Computed values

1. Mo3Se5Te (Cm), free-standing 2D crystal, 2 layers: rev-vdW-DF2 cleavage energy 0.36 J/m²
2. manganese monoselenide (R-3m), point defect I_Se, 1 in 14: PBE (remark: doubtful: it includes the strain energy of another functional's geometry) substitution energy 1.39 eV
3. HfZr3CN3 (Pmmm), Ti substituting for Hf, 1 in 4: PBEsol density of states within about 0.4 eV of the Fermi level 0.313 states/eV per atom
4. SnCuO2 (tin copper oxide) (P4mm), free-standing 2D crystal, 3 layers: PBE+D3(BJ) mean distance to the nearest neighbour 2.025 Å, height between the outermost atoms 10.20 Å, mean spacing of the layers 4.327 Å